| formula | symmetry | system | observed | method | result |
|---|---|---|---|---|---|
| K2AgTeI | R-3m | - | - | r2SCAN+rVV10 | mass per unit volume 4.10 g/cm3; signed distance to the hull of all other phases (positive above) 17 meV/atom; E<sub>coh</sub> per atom 2.90 eV/atom |
| rhombohedral AlBiO<sub>3</sub> | - | - | density 8.201 g/cm³ (perovskite, from unit-cell volume) | optB86b-vdW | mass per unit volume 8.46 g/cm3; signed distance to the hull of all other phases (positive above) 17 meV/atom |
| Ni<sub>2</sub>K<sub>8</sub>Se<sub>2</sub>Cl<sub>7</sub> | I4/mmm, #139 | - | - | PBE | mass per unit volume 2.78 g/cm3; signed distance to the hull of all other phases (positive above) 75 meV/atom; E<sub>coh</sub> per atom 3.22 eV/atom; DOS at the Fermi level 0.30 per eV per atom |
| Mn<sub>5</sub>Rb<sub>2</sub>Te<sub>6</sub> | Cm, #8 | - | - | PBE | mass per unit volume 4.54 g/cm3; signed distance to the hull of all other phases (positive above) 27 meV/atom; E<sub>coh</sub> per atom 3.17 eV/atom |
| TlLiSe<sub>2</sub> | I-42d, #122 | - | - | PBE | mass per unit volume 5.43 g/cm3; signed distance to the hull of all other phases (positive above) -2 meV/atom; E<sub>coh</sub> per atom 2.84 eV/atom |
| Pd<sub>3</sub>S<sub>4</sub>Cl<sub>2</sub> | C2/m, #12 | - | - | rev-vdW-DF2 | mass per unit volume 4.68 g/cm3; signed distance to the hull of all other phases (positive above) 77 meV/atom |
| Na6BiAs | P4/nmm | - | - | r2SCAN+rVV10 | mass per unit volume 3.58 g/cm3; signed distance to the hull of all other phases (positive above) 30 meV/atom; E<sub>coh</sub> per atom 2.04 eV/atom |
| Cs3CuO3 | Cmcm | - | - | r2SCAN | mass per unit volume 4.86 g/cm3; signed distance to the hull of all other phases (positive above) 30 meV/atom; E<sub>coh</sub> per atom 3.20 eV/atom |
| PdCs<sub>2</sub>I<sub>5</sub>Br | Fmm2, #42 | - | - | r2SCAN+rVV10 | mass per unit volume 5.14 g/cm3; signed distance to the hull of all other phases (positive above) 18 meV/atom; E<sub>coh</sub> per atom 2.61 eV/atom |
| CrRb<sub>2</sub>Br<sub>4</sub> | I4/mmm, #139 | - | - | r2SCAN+U | mass per unit volume 3.34 g/cm3; signed distance to the hull of all other phases (positive above) 19 meV/atom |
| Hg<sub>2</sub>Ag<sub>2</sub>BaO<sub>4</sub> | P4/nbm, #125 | - | - | r2SCAN+rVV10 | mass per unit volume 8.45 g/cm3; E<sub>coh</sub> per atom 3.36 eV/atom |
| Li4AgCl5 | P21 | - | - | r2SCAN | mass per unit volume 2.41 g/cm3; signed distance to the hull of all other phases (positive above) 9 meV/atom; E<sub>coh</sub> per atom 3.34 eV/atom |
| ScLi<sub>2</sub>RbF<sub>6</sub> | R-3c, #167 | - | - | r2SCAN | mass per unit volume 2.79 g/cm3; signed distance to the hull of all other phases (positive above) 40 meV/atom; E<sub>coh</sub> per atom 4.89 eV/atom |
| MnTiNaH<sub>6</sub> | F-43m, #216 | - | - | PBE | mass per unit volume 3.42 g/cm3; signed distance to the hull of all other phases (positive above) 54 meV/atom; E<sub>coh</sub> per atom 2.82 eV/atom |
| Mo<sub>3</sub>Ni<sub>2</sub>K<sub>8</sub>O<sub>16</sub> | C2, #5 | - | - | r2SCAN+U | mass per unit volume 2.89 g/cm3 |
| AuIrVTa<sub>5</sub> | Pmm2, #25 | - | - | r2SCAN | mass per unit volume 16.61 g/cm3; signed distance to the hull of all other phases (positive above) 65 meV/atom; E<sub>coh</sub> per atom 7.16 eV/atom; DOS at the Fermi level 0.68 per eV per atom |
| BeRbAs | P6<sub>3</sub>/mmc, #194 | - | - | r2SCAN+rVV10 | mass per unit volume 3.89 g/cm3; E<sub>coh</sub> per atom 3.09 eV/atom |
| U<sub>9</sub>Si<sub>2</sub>C<sub>8</sub> | I4/mmm, #139 | - | - | PBE | mass per unit volume 12.91 g/cm3; signed distance to the hull of all other phases (positive above) 20 meV/atom; E<sub>coh</sub> per atom 6.92 eV/atom; DOS at the Fermi level 1.67 per eV per atom |
| LiScSn | P63/mmc | no spin | - | r2SCAN | mass per unit volume 4.69 g/cm3; E<sub>coh</sub> per atom 3.60 eV/atom; DOS at the Fermi level 0.282 per eV per atom |
| iron thiosilicate (Fe<sub>2</sub>SiS<sub>4</sub>) | Fd-3m, #227 | - | - | r2SCAN | mass per unit volume 3.65 g/cm3; signed distance to the hull of all other phases (positive above) 93 meV/atom; E<sub>coh</sub> per atom 4.23 eV/atom |
| VCaLi<sub>3</sub>N<sub>3</sub> | C2/m, #12 | - | - | r2SCAN+rVV10 | mass per unit volume 2.99 g/cm3; signed distance to the hull of all other phases (positive above) 25 meV/atom; E<sub>coh</sub> per atom 4.36 eV/atom |
| Mg3TeO6 | R3 | - | Mg3TeO6 (rhombohedral Mg3TeO6 type, R-3): density 4.47 g/cm³ (X-ray density) | PBE | mass per unit volume 4.48 g/cm3; E<sub>coh</sub> per atom 4.65 eV/atom |
| Zn<sub>2</sub>AcGe<sub>2</sub> | I4/mmm, #139 | - | - | r2SCAN+rVV10 | mass per unit volume 8.05 g/cm3; E<sub>coh</sub> per atom 3.56 eV/atom; DOS at the Fermi level 0.38 per eV per atom |
| BiLaTe<sub>3</sub> | R-3m, #166 | - | - | r2SCAN+rVV10 | mass per unit volume 6.50 g/cm3; signed distance to the hull of all other phases (positive above) 95 meV/atom; E<sub>coh</sub> per atom 3.84 eV/atom |